DFT results

We ran ωB97M-V//ωB97X-D3(BJ) on the reactant-side complex along the gas-phase abstraction path from HfF4 + SiH3 to HfF3 + SiH3F (calculated as a doublet) (remark: not checked against measurements; strong spin-orbit coupling is left out) and found that its H_rel (298 K, separated reactants as zero) is -10.4 kJ/mol.
When the reactant complex of the gas-phase insertion NbBr5 + SiCl2 → Nb(SiBrCl2)Br4 (singlet) is calculated with PW6B95-D3(BJ)//ωB97X-D3(BJ) (remark: not checked against measurements), the H_rel (298 K, separated reactants as zero) is -74.2 kJ/mol.
When an intermediate in the gas-phase exchange of ligands between TiI4 and BCl3 to give TiClI3 and BCl2I (2S+1 = 1, both reactant-side and product-side bonds present) is calculated with r2SCAN-D4//ωB97X-D3(BJ) (remark: not checked against measurements), the H_rel (298 K, separated reactants as zero) is 44.2 kJ/mol.
When the product complex of the gas-phase abstraction Cu(acac)2 + OH → Cu(CH3C(O)CHC(CH2)O)(acac) + H2O (triplet; acac: acetylacetonate) is calculated with r2SCAN-D4//ωB97X-D3(BJ) (remark: not checked against measurements), the H_rel (298 K, separated reactants as zero) is -135.5 kJ/mol.
We ran PBE0-D3(BJ)//ωB97X-D3(BJ) on the reactant complex of the gas-phase reaction HfCpCl3 + SiH3NHSiH3 → Hf(N(SiH3)2)CpCl2 + HCl (singlet; second reactant: a molecular model of an imide bridge; surface modeled: silicon nitride) (remark: not checked against measurements) and found that its H_rel (298 K, separated reactants as zero) is -32.1 kJ/mol.
When the prereaction complex for the ligand exchange Ta(CH3)3Cl2(g) + BH3(g) → TaH(CH3)3Cl(g) + BH2Cl(g) (multiplicity = 1) is calculated with PBE0-D3(BJ)//ωB97X-D3(BJ) (remark: not checked against measurements), the H_rel (298 K, separated reactants as zero) is -128.6 kJ/mol.
When the product complex (PC) for the silylation AlH(CH3)2(g) + Si2Cl6(g) → AlH(SiCl3)(CH3)(g) + SiCl3CH3(g) (multiplicity = 1) is calculated with r2SCAN-D4//ωB97X-D3(BJ) (remark: not checked against measurements), the H_rel (298 K, separated reactants as zero) is -74.2 kJ/mol.
We ran PW6B95-D3(BJ)//ωB97X-D3(BJ) on an intermediate in the gas-phase exchange of ligands between Al(CH3)3 and AlH3 to give AlH(CH3)2 and AlH2(CH3) (2S+1 = 1, both reactant-side and product-side bonds present) (remark: not checked against measurements) and found that its H_rel (298 K, separated reactants as zero) is -123.7 kJ/mol.
When an intermediate of the gas-phase ligand exchange Al(CH3)2Cl + Al(C2H5)3 → Al(C2H5)(CH3)2 + Al(C2H5)2Cl (singlet, with both the old and the new bonds) is calculated with r2SCAN-D4//ωB97X-D3(BJ) (remark: not checked against measurements), the H_rel (298 K, separated reactants as zero) is -104.8 kJ/mol.
When the pre-reaction complex of the gas-phase insertion SiBr4 + SiH2 → SiH2BrSiBr3 (multiplicity = 1) is calculated with PBE0-D3(BJ)//ωB97X-D3(BJ) (remark: not checked against measurements), the H_rel (298 K, separated reactants as zero) is -42.8 kJ/mol.
When the reactant complex of the gas-phase oxidative addition RhCp(CO) + HI → RhHCpI(CO) (singlet) is calculated with PBE0-D3(BJ)//ωB97X-D3(BJ) (remark: not checked against measurements), the H_rel (298 K, separated reactants as zero) is -103.1 kJ/mol.
When the reactant complex of the gas-phase abstraction Zn(C2H5)2 + H → Zn(C2H4)(C2H5) + H2 (doublet) is calculated with PBE0-D3(BJ)//ωB97X-D3(BJ) (remark: not checked against measurements), the H_rel (298 K, separated reactants as zero) is -69.1 kJ/mol.